DFT results

Q: What does ωB97M-V/SMD//B3LYP-D4 give for TS2 of the HF2⁻-mediated Zr-O bond cleavage with NH4⁺ in water for the ZrO2 model cluster Zr(OH)3-OZr(OH)3 (3 further explicit waters, etchant at 1 mol/L, its parts already together, a path on which the metal first binds the new group; at this point: Zr-F forms and Zr-O breaks)?
A: The Zr-O Wiberg bond order (bond to the leaving group) is 0.99, the intrinsic atomic orbital charge on the central Zr is 1.72 e, the intrinsic atomic orbital charge on the leaving O is -0.82 e and the Zr-F Wiberg bond order (forming bond) is 0.11.

Q: What does ωB97M-V/SMD//B3LYP-D4 give for IM3 in the aqueous-phase attack of H3PO4 on the Zr-O bond of Zr(OH)3-OZr(OH)3 (ZrO2 cluster model) (2 further explicit waters, etchant at 1 mol/L, a path on which the metal first binds the new group; at this point: with the bond whole and a new group other than water on the metal)?
A: The Zr-O Wiberg bond order (bond to the leaving group) is 0.46, the intrinsic atomic orbital charge on the central Zr is 1.74 e and the intrinsic atomic orbital charge on the leaving O is -0.83 e.